Calculated properties

Task: estimate the r²SCAN result for monoclinic HfNb2TiC4 in C2/m, monoclinic (-1.5% (100) biaxial strain, out-of-plane dimension fixed).
Answer: mean distance to the nearest neighbour 2.197 Å, shortest distance from Ti to its first shell of neighbours 2.200 Å and longest distance from Ti to its first shell of neighbours 2.201 Å

Task: estimate the r²SCAN result for tetragonal PtCu2Al3 in P4/mmm, tetragonal (sheared by +3.38% between the [001] and [100] axes).
Answer: mean distance to the nearest neighbour 2.568 Å, shortest distance from Pt to its first shell of neighbours 2.604 Å and longest distance from Pt to its first shell of neighbours 3.102 Å

Q: What does PBEsol give for monoclinic WMoP2As2 in Cm, monoclinic (ε = +2% along [001], all other strain components zero)?
A: The mean distance to the nearest neighbour is 2.370 Å, the shortest distance from W to its first shell of neighbours is 2.475 Å and the longest distance from W to its first shell of neighbours is 2.603 Å.

Q: What does PBEsol give for tetragonal MnFePtNi9 in P4mm, tetragonal (sheared by +4.5% between the [001] and [110] axes)?
A: The mean distance to the nearest neighbour is 2.439 Å, the shortest distance from Mn to its first shell of neighbours is 2.440 Å and the longest distance from Mn to its first shell of neighbours is 2.534 Å.

Q: What does r²SCAN give for tetragonal ThRh2Si2 in I4/mmm, tetragonal (+2.4% (100) biaxial strain, out-of-plane dimension fixed)?
A: The mean distance to the nearest neighbour is 2.589 Å, the shortest distance from Si to its first shell of neighbours is 2.435 Å and the longest distance from Si to its first shell of neighbours is 2.572 Å.

Q: What does r²SCAN give for tetragonal Hf3Nb2O10 in I4/mmm, tetragonal (+2.4% (001) biaxial strain, out-of-plane dimension fixed)?
A: The mean distance to the nearest neighbour is 2.200 Å, the shortest distance from O to its first shell of neighbours is 2.193 Å and the longest distance from O to its first shell of neighbours is 2.572 Å.

Task: estimate the PBE result for Ba2AsNbO6 in P4/mmm (on the lattice of Ba2SbNbO6).
Answer: mean distance to the nearest neighbour 2.236 Å and mean distance from the As site to its 6 nearest neighbours 2.193 Å

Task: estimate the PBEsol result for TaNb3N4 in Pmm2 (-1.5% biaxial strain in the (001) plane, other dimensions held).
Answer: mean distance to the nearest neighbour 2.167 Å, shortest distance from Nb to its first shell of neighbours 2.165 Å and longest distance from Nb to its first shell of neighbours 2.183 Å

Task: estimate the PBE result for an ultrathin sheet of GeSe (biaxial in-plane strain ε = -0.5%).
Answer: mean distance to the nearest neighbour 2.557 Å, height between the outermost atoms 1.455 Å, shortest distance from Ge to its first shell of neighbours 2.557 Å and longest distance from Ge to its first shell of neighbours 2.557 Å

Q: What does PBE give for monoclinic ordered Ta1.5Nb0.5O5 in Pm, monoclinic (sheared by +1.5% between the [100] and [001] axes)?
A: The mean distance to the nearest neighbour is 1.902 Å, the shortest distance from O to its first shell of neighbours is 1.798 Å and the longest distance from O to its first shell of neighbours is 2.238 Å.

Q: What does PBEsol give for SiGe in P3m1 (+0.75% shear strain between [1-100] and [0001])?
A: The mean distance to the nearest neighbour is 2.390 Å, the shortest distance from Ge to its first shell of neighbours is 2.385 Å and the longest distance from Ge to its first shell of neighbours is 2.421 Å.

Q: What does PBE give for orthorhombic SrAl2HfO6 in Imm2, orthorhombic (ε = -4.5% along [100], all other strain components zero)?
A: The mean distance to the nearest neighbour is 1.955 Å, the shortest distance from Sr to its first shell of neighbours is 2.302 Å and the longest distance from Sr to its first shell of neighbours is 2.474 Å.

Task: estimate the LDA result for orthorhombic TaNbW2S8 in Cmmm, orthorhombic (sheared by +3% between the [001] and [100] axes).
Answer: mean distance to the nearest neighbour 2.361 Å, shortest distance from W to its first shell of neighbours 2.292 Å and longest distance from W to its first shell of neighbours 2.438 Å

Task: estimate the PBE result for Sn2HfZrO6 in P4/mmm (on the lattice of Pb2HfZrO6).
Answer: mean distance to the nearest neighbour 2.251 Å and mean distance from the Sn site to its 12 nearest neighbours 2.949 Å

Task: estimate the PBEsol result for tetragonal TiNbN2 in P4/mmm, tetragonal (ε = +1.6% along [001], all other strain components zero).
Answer: mean distance to the nearest neighbour 2.153 Å, shortest distance from Ti to its first shell of neighbours 2.153 Å and longest distance from Ti to its first shell of neighbours 2.180 Å

Q: What does PBEsol give for tetragonal ordered CoGa0.5Al0.5 in P4/mmm, tetragonal (ε = +3% along [110], all other strain components zero)?
A: The mean distance to the nearest neighbour is 2.450 Å, the shortest distance from Ga to its first shell of neighbours is 2.448 Å and the longest distance from Ga to its first shell of neighbours is 2.498 Å.

Task: estimate the PBE result for an ultrathin sheet of CdCl2.
Answer: mean distance to the nearest neighbour 2.676 Å, height between the outermost atoms 2.889 Å, lattice constant a 3.901 Å and mean distance from the Cd site to its 6 nearest neighbours 2.676 Å

Q: What does PBEsol give for orthorhombic Fe2Ru3Ni3 in Pmmm, orthorhombic (keeping the Fe2Co3Ni3 lattice)?
A: The mean distance to the nearest neighbour is 2.448 Å and the mean distance from the Ru site to its 12 nearest neighbours is 2.470 Å.

Task: estimate the PBEsol result for orthorhombic CrSb2 in Pnn2, orthorhombic (ε = -3.6% along [010], all other strain components zero).
Answer: mean distance to the nearest neighbour 2.622 Å, shortest distance from Cr to its first shell of neighbours 2.622 Å and longest distance from Cr to its first shell of neighbours 2.639 Å

Task: estimate the PBE result for orthorhombic FeCoB2 in Amm2, orthorhombic (sheared by +3% between the [001] and [100] axes).
Answer: mean distance to the nearest neighbour 1.959 Å, shortest distance from B to its first shell of neighbours 1.820 Å and longest distance from B to its first shell of neighbours 1.852 Å

Task: estimate the r²SCAN result for Bi-I (-1.5% (0001) biaxial strain, out-of-plane dimension fixed).
Answer: mean distance to the nearest neighbour 3.054 Å, shortest distance from Bi to its first shell of neighbours 3.054 Å and longest distance from Bi to its first shell of neighbours 3.583 Å

Task: estimate the r²SCAN result for Hf4CN3 in Cmmm (+3% biaxial strain in the (100) plane, other dimensions held).
Answer: mean distance to the nearest neighbour 2.300 Å, shortest distance from Hf to its first shell of neighbours 2.290 Å and longest distance from Hf to its first shell of neighbours 2.383 Å

Q: What does LDA give for monoclinic Pt2NiCd in C2/m, monoclinic (+1% (010) biaxial strain, out-of-plane dimension fixed)?
A: The mean distance to the nearest neighbour is 2.674 Å, the shortest distance from Pt to its first shell of neighbours is 2.647 Å and the longest distance from Pt to its first shell of neighbours is 2.835 Å.

Task: estimate the PBE result for orthorhombic Fe7Pd in Cmmm, orthorhombic (ε = +2% along [100], all other strain components zero).
Answer: mean distance to the nearest neighbour 2.477 Å, shortest distance from Pd to its first shell of neighbours 2.555 Å and longest distance from Pd to its first shell of neighbours 3.025 Å

Task: estimate the r²SCAN result for rhombohedral ordered Ge0.125Si0.875C in R3m, rhombohedral (+1.6% (0001) biaxial strain, out-of-plane dimension fixed).
Answer: mean distance to the nearest neighbour 1.899 Å, shortest distance from Si to its first shell of neighbours 1.889 Å and longest distance from Si to its first shell of neighbours 1.921 Å

Q: What does PBE+D3(BJ) give for rhombohedral Zn2PBr in R3m, rhombohedral (+2% (0001) biaxial strain, out-of-plane dimension fixed)?
A: The mean distance to the nearest neighbour is 2.382 Å, the shortest distance from Br to its first shell of neighbours is 2.666 Å and the longest distance from Br to its first shell of neighbours is 2.666 Å.

Q: What does PBEsol give for monoclinic WNbMo2 in P2/m, monoclinic (keeping the TaNbMo2 lattice)?
A: The mean distance to the nearest neighbour is 2.739 Å and the mean distance from the W site to its 8 nearest neighbours is 2.764 Å.

Task: estimate the PBEsol result for cubic NaBaCeSbO6 in F-43m, cubic (under uniaxial strain of -1% in the [111] direction) (remark: doubtful: the cells may differ in a second way, such as a distortion that only some of them made, so their differences needn't come from the stated change).
Answer: mean distance to the nearest neighbour 2.187 Å, shortest distance from Ce to its first shell of neighbours 2.194 Å and longest distance from Ce to its first shell of neighbours 2.204 Å

Task: estimate the PBEsol result for tetragonal ordered Ga0.5Al0.5N in P4/mmm, tetragonal (+1.6% (001) biaxial strain, out-of-plane dimension fixed).
Answer: mean distance to the nearest neighbour 2.071 Å, shortest distance from N to its first shell of neighbours 2.071 Å and longest distance from N to its first shell of neighbours 2.103 Å

Q: What does PBE give for rhombohedral K3Au3Sb2 in R-3m, rhombohedral (ε = +1.5% along [0001], all other strain components zero)?
A: The mean distance to the nearest neighbour is 3.090 Å, the shortest distance from Au to its first shell of neighbours is 2.701 Å and the longest distance from Au to its first shell of neighbours is 2.701 Å.

Q: What does PBEsol give for trigonal Fe3Co2Ni in P-3m1, trigonal (+2.25% (0001) biaxial strain, out-of-plane dimension fixed)?
A: The mean distance to the nearest neighbour is 2.420 Å, the shortest distance from Ni to its first shell of neighbours is 2.423 Å and the longest distance from Ni to its first shell of neighbours is 2.479 Å.

Task: estimate the PBE result for Ga4AlAs4Sb in Imm2 (-3.6% uniaxial strain along [001], other dimensions held).
Answer: mean distance to the nearest neighbour 2.485 Å, shortest distance from Sb to its first shell of neighbours 2.599 Å and longest distance from Sb to its first shell of neighbours 2.599 Å